1. In4BAs2Sb3 (space group No. 8), neutral Sb vacancy (V_Sb) (next to 4 In), relative to the pure elements, supercell of 30 atoms: DFT (PBEsol) E_form 1.16 eV
2. WGeSi (space group No. 129), (100) face, thickness t = 6.5 Å: DFT (PBEsol) surface energy σ 2.58 J/m²
3. GaAlP2 (space group No. 160), (11-20) face, thickness t = 7.8 Å: r2SCAN meta-GGA E_vac − E_CBM 4.20 eV
4. Cs2Pb2Cl3IBr2 (space group No. 25): r2SCAN meta-GGA m_h* (harmonic average over directions) 0.214 mₑ
5. In2AsSb (space group No. 156), (11-20) face, thickness t = 8.9 Å: RPBE E_vac − E_CBM 3.77 eV
6. InGaSSe (space group No. 156): PBE0@PBE calculated bandgap 2.03 eV
7. NbSe2 (niobium diselenide) (space group No. 194), 2D form, 3 ML: optB88-vdW electronic density of states near the Fermi level (within about 0.2 eV) 0.946 states/eV per atom
8. CoAl2 (space group P-3m1): DFT (PBE) cell length a 2.749 Å, unit-cell edge length c 12.96 Å, density 4.422 g/cm³, mean nearest-neighbour (NN) spacing 2.567 Å, separation of the closest pair of atoms 2.442 Å
9. In2Ga2SSe3 (space group Cm): PBE+D3(BJ) m_h* (harmonic average over directions) 0.180 mₑ
10. CoPtNi (space group No. 44), (010) face, thickness t = 8.9 Å: DFT (PBEsol) surface energy σ 2.65 J/m²
11. orthorhombic iron tetraboride: DFT-LDA (remark: doubtful) electronic density of states near the Fermi level (within about 0.4 eV) 0.312 states/eV per atom
12. C15 ZrV2, neutral Zr vacancy (Vac_Zr), 24-atom supercell, V-rich conditions: r2SCAN meta-GGA E_form 3.53 eV
13. ThSb2 (space group P4/nmm), (100) surface, 4.4 Å film: r2SCAN+rVV10 vacuum work function 5.12 eV
14. HfTa2Nb2C5 (space group No. 44): DFT (PBEsol) bulk modulus K 315 GPa
15. monoclinic lanthanum borate, (010) face, thickness t = 10.3 Å: DFT (PBE) surface energy σ 0.98 J/m²
16. Ti2Ni2GeSi (space group No. 31): SevenNet-l3i5 (machine-learned potential) mean atomic volume 13.6 Å^3/atom
17. SiSn (space group No. 8), (010) face, 4.2 Å thick hydrogen-passivated film: DFT (PBEsol) E_vac − E_CBM 3.17 eV
18. MnBr2, Li substituting for Mn in a sheet, 25% Li: DFT (PBE) thickness excluding van der Waals radii 3.167 Å, mean dopant-site bond length (CN = 6) 2.709 Å, relative change in area per atom -2.763 %
19. PdSn4 (space group No. 68): DFT (PBE) electronic density of states near the Fermi level (within about 0.2 eV) 0.330 states/eV per atom
20. HfZrSi2 (space group No. 26), (010) face, thickness t = 15.9 Å: DFT (PBE) vacuum work function 3.86 eV
21. Ga4Al3Sb7 (space group No. 8): r2SCAN meta-GGA cell length a 18.95 Å, b-axis lattice constant 4.355 Å, unit-cell edge length c 10.64 Å
22. WMoTe4, Br substituting for Te (next to 2 Mo and 1 W) in a sheet, 6.25% Br: DFT (PBE) (remark: doubtful) total spin moment per cell 0.339 μB, maximum local spin moment 0.090 μB
23. RuNi2Si6 (space group No. 71), (001) face, thickness t = 5.8 Å: r2SCAN meta-GGA electronic density of states near the Fermi level (within about 0.2 eV) 0.481 states/eV per atom
24. TiSiC2 (space group R3m), neutral C interstitial, 28-atom cell, from the pure elements: DFT (PBE) E_form 2.64 eV